DFT results

1. Co in P63/mmc, C diffusing interstitially, ferromagnetic, at the highest saddle for diffusion in three dimensions, C next to 4 Co: RPBE closest C-Co contact 1.73 angstrom, distance from C to the nearest ideal Co lattice site 1.37 angstrom, carbon hopping distance 1.77 angstrom